Relaxed structures from a DFT study of interstitial B at the coincidence interface of IrAl(110) with O-terminated α-quartz SiO2(0001)

They can include metastable forms and reference structures, such as a clean host or a free molecule. Learned potentials proposed many of the starting structures, and made any amorphous part.

A slab (Al63BIr63O72Si30), relaxed in r2SCAN with the first 38 atoms held:
229
Lattice="0 8.4671 0 -14.9678 0 0 0 0 37.18" pbc="T T F"
Si -12.215 1.579 15.008
Si -9.733 5.807 15.061
Si -14.733 5.739 15.227
Si -7.29 1.727 15.259
Si -2.18 1.705 15.303
Si -4.706 5.992 15.285
O -13.592 0.952 15.493
O -0.994 4.904 15.822
O -10.976 5.304 15.922
O -5.91 1.82 16.134
O -8.476 5.984 16.102
O -3.346 6.146 16.165
O -8.473 1.477 16.342
O -11.264 1.665 16.34
O -3.3 1.253 16.43
O -0.937 1.65 16.403
O -5.817 5.534 16.43
O -13.713 5.913 16.502
Al -14.182 0.908 17.114
Al -2.096 5.154 17.146
Al -4.886 0.878 17.309
Al -7.585 5.045 17.321
Al -10.785 0.637 17.728
Al -10.874 5.057 17.655
Al -1.925 0.715 17.847
Al -7.863 0.76 17.882
Al -13.788 4.834 17.921
Ir -12.205 2.905 18.034
Al -4.857 4.988 17.969
Ir -9.213 7.127 18.039
Ir -6.293 2.949 18.109
Ir -0.476 2.998 18.096
Ir -9.199 3.079 18.081
Ir -3.297 3.081 18.127
Ir -3.395 7.19 18.108
Ir -12.468 7.272 18.088
Ir -6.241 7.305 18.103
Ir -0.278 7.27 18.103
O -8.785 2.973 6.513
O -11.352 7.253 6.54
O -6.068 7.253 6.508
O -13.94 2.917 6.644
O -3.562 3.073 6.628
O -1.343 7.321 6.62
O -4.604 2.25 7.548
O -7.074 6.505 7.527
O -12.174 6.412 7.648
O -2.259 6.452 7.625
O -9.661 2.239 7.653
O -14.809 2.134 7.755
Si -8.689 3.485 8.043
Si -11.265 7.684 8.096
Si -6.128 7.718 8.054
Si -13.859 3.383 8.191
Si -3.713 3.448 8.193
Si -1.347 7.671 8.199
O -6.768 0.637 8.504
O -9.306 4.871 8.516
O -11.974 0.528 8.654
O -14.519 4.742 8.696
O -4.417 4.79 8.687
O -2.05 0.509 8.781
O -7.417 3.151 8.98
O -9.954 7.381 8.992
O -12.582 3.054 9.117
O -4.962 7.348 9.106
O -0.111 7.29 9.16
O -2.582 3.051 9.275
Si -6.922 1.76 9.644
Si -9.427 6.002 9.656
Si -12.031 1.681 9.777
Si -14.523 5.913 9.803
Si -4.47 5.965 9.784
Si -2.073 1.652 9.912
O -10.563 1.952 10.393
O -5.517 2.029 10.406
O -13.039 6.186 10.37
O -3.013 6.207 10.444
O -7.995 6.261 10.369
O -0.612 1.882 10.551
O -8.013 1.25 10.716
O -10.499 5.495 10.755
O -13.054 1.207 10.944
O -0.547 5.466 11.014
O -5.509 5.553 10.955
O -3.108 1.2 11.081
Si -9.445 1.413 11.432
Si -11.937 5.699 11.454
Si -7.004 5.726 11.534
Si -4.591 1.519 11.633
Si -2.015 5.739 11.629
Si -14.476 1.467 11.662
O -9.863 8.438 12.017
O -12.393 4.292 12.089
O -7.501 4.296 12.091
O -5.236 0.205 12.308
O -2.581 4.404 12.343
O -14.941 0.129 12.437
O -9.313 2.475 12.641
O -11.838 6.821 12.608
O -14.358 2.674 12.728
O -1.956 6.904 12.743
O -4.505 2.663 12.774
O -6.985 6.78 12.767
Si -10.817 7.913 13.217
Si -8.435 3.672 13.255
Si -13.299 3.752 13.312
Si -6.14 7.971 13.447
Si -3.546 3.758 13.459
Si -0.986 7.942 13.508
O -11.605 0.706 13.804
O -9.402 4.804 13.839
O -14.094 4.984 13.962
O -7.147 0.54 14.161
O -1.943 0.605 14.17
O -4.499 4.859 14.161
O -12.371 3.077 14.43
O -9.95 7.266 14.4
O -7.51 3.117 14.464
O -2.625 3.065 14.602
O -5.147 7.372 14.59
O -0.203 7.2 14.695
Ir -9.328 0.695 20.049
Al -13.787 2.794 19.976
Al -10.788 2.822 20.025
Al -10.815 7.044 19.962
Al -1.822 7.046 20.031
Ir -12.289 0.701 20.077
Ir -6.335 0.717 20.11
Ir -3.337 0.709 20.079
Ir -0.348 0.741 20.088
Al -7.814 2.833 20.065
Al -4.823 2.809 20.081
Al -1.849 2.843 20.112
Ir -12.31 4.932 20.054
Ir -9.33 4.948 20.084
Ir -6.337 4.946 20.094
Ir -0.325 4.938 20.076
Ir -3.322 4.965 20.131
Al -7.815 7.039 20.058
Al -13.821 7.069 20.101
Al -4.829 7.071 20.11
Al -13.792 0.719 22.129
Al -10.829 0.709 22.133
Al -7.833 0.708 22.14
Al -1.838 0.712 22.129
Al -13.815 4.938 22.129
Al -10.806 4.944 22.138
Al -4.827 0.71 22.156
Ir -12.31 2.831 22.17
Ir -9.321 2.809 22.186
Ir -6.333 2.825 22.208
Ir -3.338 2.827 22.2
Ir -0.325 2.82 22.192
Al -7.842 4.946 22.156
Al -4.836 4.946 22.15
Al -1.815 4.948 22.164
Ir -12.304 7.041 22.183
Ir -9.334 7.065 22.184
Ir -6.334 7.051 22.203
Ir -3.322 7.054 22.209
Ir -0.339 7.065 22.188
Ir -12.31 0.717 24.271
Ir -9.327 0.706 24.282
Ir -6.337 0.694 24.271
Ir -3.328 0.688 24.255
Ir -0.321 0.699 24.252
Al -13.809 2.827 24.302
Al -10.823 2.827 24.29
Al -7.824 2.829 24.307
Al -4.824 2.817 24.299
Al -1.829 2.813 24.285
Ir -12.318 4.927 24.277
Ir -9.325 4.939 24.284
Ir -6.324 4.942 24.294
Ir -3.332 4.926 24.276
Ir -0.329 4.937 24.282
Al -4.82 7.048 24.302
Al -13.8 7.056 24.285
Al -10.832 7.059 24.304
Al -7.832 7.053 24.285
Al -1.82 7.053 24.32
Al -13.815 0.689 26.409
Al -10.828 0.717 26.429
Al -7.82 0.718 26.405
Al -4.854 0.687 26.365
Al -1.777 0.676 26.366
Ir -3.32 2.737 26.359
Ir -12.313 2.834 26.39
Ir -9.329 2.837 26.382
Ir -6.323 2.818 26.369
Ir -0.34 2.803 26.359
Al -7.816 4.936 26.434
Al -4.784 4.915 26.429
Al -1.886 4.928 26.377
Al -10.842 4.951 26.422
Ir -6.34 7.048 26.382
Ir -12.301 7.077 26.365
Ir -9.311 7.067 26.371
Ir -3.335 7.06 26.369
Ir -0.315 7.054 26.37
Al -13.803 4.973 26.471
Ir -3.306 0.61 28.375
Ir -0.436 4.907 28.415
Ir -6.257 0.726 28.46
Ir -9.34 0.758 28.487
Ir -12.339 0.853 28.504
Ir -9.288 4.949 28.493
Ir -12.338 4.951 28.525
Ir -6.308 4.977 28.494
Ir -3.328 5.158 28.507
Al -10.763 7.01 28.485
Ir -0.318 0.739 28.556
Al -7.768 2.78 28.551
Al -13.864 2.898 28.561
Al -10.832 2.926 28.613
Al -4.895 7.084 28.63
Al -1.662 7.07 28.586
Al -7.812 7.165 28.562
Ir -4.678 2.91 28.762
Ir -2.004 2.911 28.771
B -13.86 8.206 29.56
Al -14.084 5.496 30.256
Ir -12.409 7.175 30.292
Al -10.73 0.506 30.428
Al -4.749 1.135 30.421
Al -7.811 4.978 30.38
Al -1.942 1.179 30.461
Al -3.356 3.612 30.677
